Calculated properties

At the DFT (PBEsol) level, orthorhombic NbTaV2Si4 (Pmmm) (at 4 GPa) shows a d_max from V to its first coordination shell of 2.938 angstrom and a (V − V0)/V0 of -2.121 %.
At the DFT (LDA) level, orthorhombic TaV2W3 (Cmmm) (-1.5% [100] uniaxial strain) shows a d_max from V to its first coordination shell of 3.055 angstrom and a mean transverse strain ε_trans of 0.524 %.
According to DFT (PBEsol), orthorhombic VCr3B3C (Amm2) (under biaxial strain of -1.6% in the (001) plane) has a d_max from V to its first coordination shell of 2.302 angstrom and an out-of-plane strain normal to (001) of 1.055 %.
According to DFT (PBE), VO2 (Pmc21) (+3% biaxial strain in the (001) plane) (remark: not the ground state) has a d_max from V to its first coordination shell of 2.078 angstrom and an out-of-plane strain normal to (001) of -3.825 %.
According to DFT (r2SCAN), Hf2V2CN3 (C2/m) (+3% biaxial strain in the (100) plane) has a d_max from V to its first coordination shell of 2.339 angstrom and an out-of-plane strain normal to (100) of -1.851 %.
At the DFT (PBEsol) level, orthorhombic VSe (Cmcm) (at 2 GPa) shows a d_max from V to its first coordination shell of 2.550 angstrom and a (V − V0)/V0 of -2.169 %.
At the DFT (r2SCAN) level, VWN2 (Pmm2) (-2.4% uniaxial strain along [001]) shows a d_max from V to its first coordination shell of 2.116 angstrom and a mean transverse strain ε_trans of 0.483 %.
At the DFT (PBE) level, orthorhombic VRuO4 (Cmmm) (+2.4% [001] uniaxial strain) shows a d_max from V to its first coordination shell of 1.922 angstrom and a mean transverse strain ε_trans of -0.761 %.
At the DFT (r2SCAN) level, monoclinic TaNb2VO10 (Pm) (+1% [010] uniaxial strain) shows a d_max from V to its first coordination shell of 2.014 angstrom and a mean transverse strain ε_trans of -0.291 %.
According to DFT (PBEsol), orthorhombic Ba2FeVO6 (Pmm2) (-0.8% [100] uniaxial strain) has a d_max from V to its first coordination shell of 1.934 angstrom and a mean transverse strain ε_trans of 0.351 %.
According to DFT (r2SCAN), orthorhombic Ta2VC3 (Immm) (under biaxial strain of +1.2% in the (001) plane) has a d_max from V to its first coordination shell of 2.220 angstrom and an out-of-plane strain normal to (001) of -0.714 %.
According to DFT (LDA), TaVS5 (Pmm2) (at 9 GPa) has a d_max from V to its first coordination shell of 2.445 angstrom and a (V − V0)/V0 of -7.418 %.